| Crystal | Space group | Theory | Volume per atom [Å^3/atom] |
|---|---|---|---|
| BiAs7O12 | P1 | rev-vdW-DF2 | 15.1 |
| Mg$_2$Cd$_2$SSe$_2$Te | Amm2, No. 38 | r2SCAN | 28.2 |
| PbWO$_3$ | Cmmm, No. 65 | PBEsol | 12.7 |
| ordered Sr$_{0.5}$Ca$_{0.5}$Te$_2$ | P4/nbm, No. 125 | PBEsol | 31.6 |